Simulation summary

When Ba2SrThTe7 in Imm2 is calculated with r2SCAN+rVV10, the mean Bader charge (Ba) is 1.40 e, the mean Bader charge (Sr) is 1.49 e, the mean Bader charge (Th) is 2.03 e and the mean Bader charge (Te) is -0.90 e.